DFT results

WMo4S4Se6, freestanding sheet
functional: WC
remark: doubtful
VBM depth below vacuum: 5.71 eV

NbSeSI2 in P-1, sheet, 1 layer
functional: rVV10
VBM depth below vacuum: 5.33 eV

InSiTe3, neutral Te vacancy in a sheet, 30-atom cell
functional: hybrid DFT (HSE06)
remark: doubtful: the step to a band edge, which was taken from another method's bands, may not hold here
VBM depth below vacuum: 5.63 eV

monoclinic Sc5Ga2N7 in C2/m, (100)-oriented surface, 9.8 Å thick film
functional: DFT-PBEsol
remark: doubtful: this method may have relaxed the cell to another structure than the given one
VBM depth below vacuum: 4.89 eV

tetragonal Na2AgCl3 in I4/mmm, (110)-oriented surface, 11.1 Å thick film
functional: hybrid DFT (HSE06)
VBM depth below vacuum: 6.40 eV

rhombohedral Al5P3AsSb in R3m, (11-20)-oriented surface, 4.0 Å thick film
functional: hybrid DFT (HSE06)
VBM depth below vacuum: 6.13 eV

monoclinic ordered Si0.5Ge0.5 in Cm, (010)-oriented surface, H-passivated thin film, t = 3.9 Å
functional: DFT (LDA)
VBM depth below vacuum: 5.00 eV

ordered Mg0.2Cd0.8Se, (010) surface slab, slab thickness ca. 9 Å, Miller indices {110} in the underlying cubic lattice, S substitution at the outermost Se positions
functional: GAM
VBM depth below vacuum: 5.94 eV

monoclinic ScNbO4 in C2/m, (100)-oriented surface, 12.3 Å thick film
functional: DFT-PBEsol
VBM depth below vacuum: 7.56 eV

monoclinic KNO2 in P21/c, (010)-oriented surface, 9.5 Å thick film
functional: DFT (r2SCAN)
VBM depth below vacuum: 5.32 eV

YAlN2 in Pna21, (010) surface, 7.0 Å film
functional: optB88-vdW
VBM depth below vacuum: 4.21 eV

cubic CsInBr3 in Fm-3m, (110)-oriented surface, 8.0 Å thick film
functional: r2SCAN+rVV10
VBM depth below vacuum: 5.99 eV

CsBi2F7, (100) film, about 7 Å thick (on the ordered crystal's own axes), with Br for the outermost F
functional: DFT (LDA)
VBM depth below vacuum: 7.37 eV

orthorhombic LaInPo2 in Amm2, (110)-oriented surface, 9.7 Å thick film
functional: vdW-DF
VBM depth below vacuum: 3.74 eV

rhombohedral Ga3Al2P4Sb in R3m, (11-20)-oriented surface, 7.9 Å thick film
functional: HISS
VBM depth below vacuum: 5.71 eV

Cs4BeP2 in R-3m, (11-20) surface, 6.0 Å film
functional: HLE17
VBM depth below vacuum: 1.96 eV